InAl2N2As in P3m1 was studied in vdW-DF2, where its extinction coefficient k at 589 nm equals 1.661, its refractive index at 193 nm equals 1.481 and its extinction coefficient k at 193 nm equals 1.449.
CuAgB2Se4 in I-4 was studied in ωB97X, where its calculated band gap equals 7.04 eV.
Within PBEsol, BaGa2PbO6 in R-3, #148 (remark: doubtful) is found to have a directionally averaged hole effective mass (harmonic mean) of 1.991 m0.
Mg2HfPb in P4/mmm, #123 (shear strain of +6.75% between the [100] and [001] directions) was studied in MS0, where its DOS within ~0.2 eV of EF equals 0.460 states/eV per atom, its avg. Fermi velocity vF equals 5.933 10⁵ m/s, its strain energy equals 15.01 meV per atom and its shear stress σs equals 3.317 GPa.
Y2Ga2Si2N in I4/mmm, #139 was studied in PET-MAD-S 1.6 (machine-learned potential), where its C44 equals 37.26 GPa, its Poisson's ratio (Hill) equals 0.235, its polycrystalline P-wave velocity equals 5.524 km/s, its S-wave velocity of the polycrystalline material equals 3.250 km/s and its elastic-constant Debye temperature TD equals 408.4 K.
Within HSE06, ZnCd2HgS4 in I-42m is found to have a calculated band gap of 1.86 eV.
C20H10Br8O4 in P-1, #2 was studied in r²SCAN+D3(BJ), where its directionally averaged hole effective mass (harmonic mean) equals 2.135 m0.
Within SevenNet-0 (machine-learned potential), Rb3SeO4F in I4/mcm, #140 (remark: without LO-TO splitting) is found to have a highest-frequency Γ mode without LO–TO splitting of 813 1/cm.
Ag2CuAsSe4 in Aem2, #39 was studied in PET-MAD-S 1.6 (machine-learned potential), where its mean atomic volume equals 24.3 Å³ per atom.
silicon monotelluride in Cmc21, #36 (ε_[001] = +1.5%, uniaxial) was studied in HSE06, where its calculated band gap equals 0.77 eV. In the lab, unstrained SiTe (amorphous) shows an optical gap of 1.24 eV (mobility edge to mobility edge transition, pump-probe reflectivity).
Ta4ReWMnCu in Pmm2 was studied in PBEsol, where its mean atomic volume equals 15.3 Å³ per atom.
Within LDA, C10H8P3O6V in C2, #5 (remark: doubtful) is found to have an effective mass of electrons of 3.78 m0.